{"formula": "CoPa2O6", "sg": "C2/m, monoclinic", "xc": "r²SCAN+U", "compression modulus [GPa]": 181}
{"formula": "BiHf4Te3", "sg": "P-6m2", "xc": "r2SCAN", "compression modulus [GPa]": 102}
{"formula": "Y2CdO2Br4", "sg": "P21/m", "xc": "r2SCAN", "compression modulus [GPa]": 27}
{"formula": "GdNbIr2Sb2", "sg": "I-42d, tetragonal", "xc": "r2SCAN", "compression modulus [GPa]": 145}
{"formula": "Zr3O4S2", "sg": "I4/mmm", "xc": "PBE", "compression modulus [GPa]": 185}
{"formula": "LiLa2AuO6", "sg": "R-3, rhombohedral", "xc": "r2SCAN", "compression modulus [GPa]": 120}
{"formula": "Rb2KHoF6", "sg": "P2_1/c, monoclinic", "xc": "r²SCAN+rVV10", "compression modulus [GPa]": 38}
{"formula": "YPt2B2", "sg": "C2/c, monoclinic", "case": "ISPIN = 1", "xc": "PBE", "compression modulus [GPa]": 174}
{"formula": "Ba4Nb2O9", "sg": "Cm, monoclinic", "xc": "r2SCAN", "compression modulus [GPa]": 81}
{"formula": "LaPtAg2", "sg": "Cmcm", "xc": "PBE", "compression modulus [GPa]": 84}
{"formula": "DyReB3", "sg": "P21/m", "xc": "PBE", "compression modulus [GPa]": 219}
{"formula": "NdTcB2O8", "sg": "P-1", "xc": "r²SCAN+rVV10", "compression modulus [GPa]": 40}
{"formula": "LuSbO4", "sg": "I4_1md, tetragonal", "xc": "r2SCAN", "compression modulus [GPa]": 176}
{"formula": "B20 PtAl", "sg": "P2_13, cubic", "xc": "r2SCAN", "compression modulus [GPa]": 204}
{"formula": "Ti3V2Zn4B10", "sg": "R3m, rhombohedral", "xc": "PBE", "compression modulus [GPa]": 168}
{"formula": "hcp Co", "expt.": "bulk modulus = 191.4 GPa (hcp)", "xc": "PBE", "compression modulus [GPa]": 215}